First-principles data

- W(110)/a-Al2O3/W(110) (+6.2 O/nm²), added Si atom (bonded to 4 O at 1.60 to 1.66 Å; 3.1 Å into the amorphous Al2O3 from the electrode's outer plane) at Si on Al's site (3.1 Å into the amorphous Al2O3 from the electrode's outer plane) in a stack: LAK ΔSCF on r2SCAN geometries (remark: atoms' shifts narrowly missed their lab check; one small model of the interface; the stack has a lower, rebuilt form; includes a wider rearrangement of the stack; the oxide's binding energies are probably too high) Si 2p XPS peak position in binding energy (EF = 0, calibrated to one measured peak) 103.64 eV